DFT results

iridium nickel silicide IrNiSi (F-43m) by GGA-PBEsol -> density of states within about 0.2 eV of the Fermi level 0.410 states/eV per atom, mean Fermi velocity 7.076 10⁵ m/s, shear modulus (Hill average) 82.36 GPa, Young's modulus (Hill average) 221.0 GPa, elastic constant C11 376.1 GPa, elastic constant C12 161.3 GPa
magnesium titanium oxide MgTi4O8 (F-43m), (001) facet, 12.6 Å film by HISS -> density of states within about 0.2 eV of the Fermi level 0.082 states/eV per atom
Cu5Al intermetallic, (10-10) thin film, about 8 Å thick ({11-20} on the underlying hexagonal axes) by HSE -> density of states within about 0.2 eV of the Fermi level 0.248 states/eV per atom
vanadium molybdenum chromium nitride VMo2CrN4 (P-6m2) by GGA-PBEsol -> density of states within about 0.2 eV of the Fermi level 0.464 states/eV per atom, shear modulus (Hill average) 250.2 GPa, Young's modulus (Hill average) 614.3 GPa, elastic constant C11 646.9 GPa, elastic constant C12 197.7 GPa, elastic constant C13 217.1 GPa